* GaScAgYO5 (P31m, trigonal): r²SCAN enthalpy of formation -2.76 eV per atom
* KTcO3 (Pm-3m): r²SCAN+rVV10 enthalpy of formation -1.86 eV per atom
* NaSbO4H2 (C2/c, monoclinic): r²SCAN+rVV10 enthalpy of formation -1.54 eV per atom
* C (Fd-3m): r²SCAN+rVV10 enthalpy of formation 0.07 eV per atom; vs lab value: formation enthalpy 1.9 kJ/mol (diamond, from graphite)
* chalcopyrite CuBTe2: HSE06+D3 enthalpy of formation 0.06 eV per atom
* AlLi2CsAs2 (Ibam, orthorhombic): r²SCAN+rVV10 enthalpy of formation -0.79 eV per atom
* Ga2Mo3 (P4/mbm, tetragonal): r²SCAN enthalpy of formation 0.04 eV per atom
* Li4CaMg2Si2N6 (P-1): r²SCAN enthalpy of formation -1.07 eV per atom
* RaBa3SrO9 (I4mm, tetragonal): r²SCAN enthalpy of formation -2.16 eV per atom
* Mg3CaO4 (R-3m, rhombohedral): r²SCAN enthalpy of formation -2.96 eV per atom
* BiOsSe (P21/c): r²SCAN enthalpy of formation -0.04 eV per atom
* Cr20KS32 (P2/m, monoclinic): r²SCAN enthalpy of formation -1.02 eV per atom
* PbSrTe2 (P-3m1, trigonal): r²SCAN+rVV10 enthalpy of formation -1.25 eV per atom
* Ga2Ir5Hf (P4/mmm, tetragonal): r²SCAN enthalpy of formation -0.65 eV per atom
* Ca2HfTiO6 (Pc): r²SCAN enthalpy of formation -3.54 eV per atom
* TcTa11Ge24 (C2, monoclinic): r²SCAN enthalpy of formation -0.09 eV per atom